Calculated properties

1. SnSrS<sub>3</sub> (R-3c): DFT (r2SCAN) hole effective mass (harmonic mean over directions) 0.572 m_0
2. potassium azide (R-3m): DFT (LDA) hole effective mass (harmonic mean over directions) 2.210 m_0, C11 26.52 GPa, C12 15.36 GPa, C13 24.23 GPa, C33 67.65 GPa
3. Ge<sub>2</sub>Zn<sub>3</sub>O<sub>5</sub> (Cm): BEEF-vdW (remark: doubtful) hole effective mass (harmonic mean over directions) 1.889 m_0
4. HgZnGe<sub>2</sub>O<sub>6</sub> (R3): mTASK hole effective mass (harmonic mean over directions) 1.478 m_0
5. ZrSi<sub>2</sub>O<sub>6</sub> (P-31m): DFT (PBEsol) hole effective mass (harmonic mean over directions) 1.751 m_0, polycrystalline shear modulus in the Voigt-Reuss-Hill approximation 143.3 GPa, Young's modulus E in the Hill approximation 362.6 GPa, C11 484.1 GPa, C12 168.7 GPa
6. Fe3Ti2Si (P-3m1): DFT (r2SCAN) hole effective mass (harmonic mean over directions) 0.553 m_0, polycrystalline shear modulus in the Voigt-Reuss-Hill approximation 153.4 GPa, Young's modulus E in the Hill approximation 377.6 GPa, frequency of the highest optical mode at Γ in the computed cell 340.9 cm⁻¹, mixing energy relative to FeSi and FeTi in the Pm-3m structure -169.0 meV/atom, Hill-averaged Poisson ratio 0.231
7. SnPb<sub>3</sub>MgTe<sub>5</sub> (R3m): DFT (PBEsol) hole effective mass (harmonic mean over directions) 0.109 m_0